First-principles data

crystal; symmetry; system; theory; remark; result
AgCu2TaSe4; P-42m; valence-band holes; HSE06+SOC; -; "(S²σ/τ)_max at T = 300 K 9.5 ×10¹⁰ W/(m K² s); (S²σ/τ)_max at T = 600 K 27 ×10¹⁰ W/(m K² s); (S²σ/τ)_max at T = 900 K 44 ×10¹⁰ W/(m K² s)"
ZnSb2O6; P42/mnm; electrons; r²SCAN+SOC; -; "(S²σ/τ)_max at T = 300 K 2.1 ×10¹⁰ W/(m K² s); (S²σ/τ)_max at T = 600 K 5.7 ×10¹⁰ W/(m K² s); (S²σ/τ)_max at T = 900 K 10 ×10¹⁰ W/(m K² s)"
Ag3AsO4; R3c; negative charge carriers (e⁻); HSE06+SOC; -; "(S²σ/τ)_max at T = 300 K 2.5 ×10¹⁰ W/(m K² s); (S²σ/τ)_max at T = 600 K 7.0 ×10¹⁰ W/(m K² s); (S²σ/τ)_max at T = 900 K 13 ×10¹⁰ W/(m K² s)"
Sr5Ga6O14; P2_1/c; valence-band holes; r²SCAN+SOC; The holes are so heavy that they may hop rather than move in bands, which the calculation assumes; "(S²σ/τ)_max at T = 300 K 3.6 ×10¹⁰ W/(m K² s); (S²σ/τ)_max at T = 600 K 3.3 ×10¹⁰ W/(m K² s); (S²σ/τ)_max at T = 900 K 3.4 ×10¹⁰ W/(m K² s)"
SrCaZnSbAs; Cmc2_1; valence-band holes; r²SCAN+SOC; The undoped crystal's own electrons and holes change the coefficient by 10 μV/K or more up to 10¹⁸ per cm³ at 900 K, and the second set's often at heavier doping and lower temperature too. Those values hang on the gap, and on giving electrons and holes the same relaxation time. r2SCAN usually makes a gap too narrow. HSE06 gives these bands a gap of 0.83 eV; peak thermoelectric power factor per relaxation time at 300 K for a thermopower magnitude of 100 μV/K or more 2.5 ×10¹⁰ W/(m K² s)
SnGe4O9; C2; negative charge carriers (e⁻); r²SCAN+SOC; -; "(S²σ/τ)_max at T = 300 K 16 ×10¹⁰ W/(m K² s); (S²σ/τ)_max at T = 600 K 34 ×10¹⁰ W/(m K² s); (S²σ/τ)_max at T = 900 K 39 ×10¹⁰ W/(m K² s)"
SrBiO2Cl; Cmcm; negative charge carriers (e⁻); r²SCAN+SOC; -; "(S²σ/τ)_max at T = 300 K 16 ×10¹⁰ W/(m K² s); (S²σ/τ)_max at T = 600 K 28 ×10¹⁰ W/(m K² s); (S²σ/τ)_max at T = 900 K 35 ×10¹⁰ W/(m K² s)"
AgB3O5; Pna2_1; valence-band holes; HSE06+SOC; The holes are so heavy that they may hop rather than move in bands, which the calculation assumes; "(S²σ/τ)_max at T = 300 K 6.7 ×10¹⁰ W/(m K² s); (S²σ/τ)_max at T = 600 K 7.9 ×10¹⁰ W/(m K² s); (S²σ/τ)_max at T = 900 K 7.7 ×10¹⁰ W/(m K² s)"